First-principles data

1. Fr2NpO2Br4 (P21/c): r2SCAN+U sizes of spin moments (with spin-orbit coupling, Np) 0.77 μB
2. orthorhombic CrIrO4 (chromium iridium oxide) (Cmmm): r2SCAN+U sizes of spin moments (with spin-orbit coupling, Cr) 2.22 μB, sizes of spin moments (with spin-orbit coupling, Ir) 0.36 μB, net spin moment (with spin-orbit coupling) 1.77 μB per formula unit